1. chlorinated rutile TiO2(110), with 2.6 terminal Cl and 2.6 bridging Cl per nm², surface Ti atom (bonded to 5 O, and to Br of the adsorbate; 2.4 Å below the adsorbate-free surface's top heavy atom) beside reacted HBr (split into Br (on Ti) and H (on O)), coverage 0.87 per nm²: r²SCAN ΔSCF on r²SCAN+rVV10 geometries (remark: its lab check passed, but had no case like this; the substrate's Ti line converged slowly; other products may be lower; less sure for a transition metal in a compound) Ti 2p3/2 initial-state shift vs. the substrate line -0.06 eV
2. bare GaAs(110), Ti atom (in Cl3Ti; bonded to 3 Cl, and to As of the surface) of the adsorbed product of the step TiCl4 → TiCl3* + Cl*, coverage 0.74 per nm²: r²SCAN ΔSCF on r²SCAN+rVV10 geometries (remark: not checked against measurements; the product may have lower forms; less sure for a transition metal in a compound) Ti 2p3/2 binding-energy shift excluding final-state relaxation, relative to Ti coordinated to 4 Cl in gaseous TiCl4 -0.45 eV